First-principles data

When C on the Si site at the Σ11 (113)[1-10] symmetric tilt grain boundary in fluorite CoSi<sub>2</sub> (1 solute atom per 0.94 nm²) is calculated with RPBE (remark: not checked against measurements), the minimum segregation energy over all sites, relative to a substitutional site in bulk CoSi<sub>2</sub> (negative if bound) is -1.18 eV. When B on an interfacial Si site (coincidence interface, Si-terminated CoSi<sub>2</sub>(111) / Ta-terminated WC-type TaN(0001)) (1 solute per 0.86 nm², 7:12 surface unit cell match, twist angle 10.9°, TaN strain -2.2% and -2.2%) is calculated with r2SCAN meta-GGA (remark: not checked against measurements; an idealized interface, with no sites tried inside the TaN), the minimum segregation energy over all sites, relative to a substitutional site in bulk CoSi<sub>2</sub> (negative if bound) is -1.76 eV.